{"compound": "trigonal InGa₃Se₃S", "space_group": "P3m1", "system": "substitutional mercury impurity at the indium site, 1 out of 4", "method": "LDA", "remark": "doubtful: it includes the strain energy of another functional's geometry", "substitutional energy [eV]": 1.27}
{"compound": "AlIn3N4", "space_group": "P-43m", "system": "Fe substituting for Al, 1 in 4", "method": "SevenNet-l3i5 (machine-learned potential)", "substitutional energy [eV]": 3.81}
{"compound": "rhombohedral CdHgTe₂", "space_group": "R3m", "system": "substitutional aluminum impurity at the mercury site, 1 out of 7", "method": "PBE+D3", "remark": "doubtful", "substitutional energy [eV]": -0.45}
{"compound": "orthorhombic NbMo₃S₈", "space_group": "Pmm2", "system": "substitutional aluminum impurity at the molybdenum site (site 1 of 3), 1 out of 6", "method": "r²SCAN+D3(BJ)", "substitutional energy [eV]": 3.13}
{"compound": "HfTiSe4", "space_group": "P-3m1", "system": "Sb substituting for Ti, 1 in 4", "method": "MACE-MPA-0 (machine-learned potential)", "remark": "doubtful: it includes the strain energy of another functional's geometry", "substitutional energy [eV]": 2.75}
{"compound": "orthorhombic PbGeO₄", "space_group": "Cmmm", "system": "substitutional bismuth impurity at the lead site, 1 out of 4", "method": "PW91", "remark": "doubtful: it includes the strain energy of another functional's geometry", "substitutional energy [eV]": -0.26}
{"compound": "trigonal TaPtSe₄", "space_group": "P-3m1", "system": "substitutional phosphorus impurity at the selenium site (next to 3 Pt), 1 out of 16", "method": "r2SCAN", "remark": "doubtful: it includes the strain energy of another functional's geometry", "substitutional energy [eV]": 0.85}
{"compound": "hexagonal TaCuS₂", "space_group": "P6₃mc", "system": "substitutional zirconium impurity at the tantalum site, 1 out of 8", "method": "revPBE", "remark": "doubtful: it includes the strain energy of another functional's geometry", "substitutional energy [eV]": -1.32}